DFT results

| Crystal | Space group | Method | Remark | ΔEf [eV/atom] |
|---|---|---|---|---|
| lithium yttrium lutetium arsenide Li6YLuAs4 | C2/m, monoclinic | WC | doubtful: it includes the strain energy of another functional's geometry | -0.99 |
| GaAl3N3As | P3m1, trigonal | BEEF-vdW | - | -0.88 |
| MgCd5S4Se2 | Cm, monoclinic | HSE06 hybrid DFT | - | -0.90 |
| Ta2W2CN3 | Pmm2, orthorhombic | SCAN | doubtful: it includes the strain energy of another functional's geometry | -0.53 |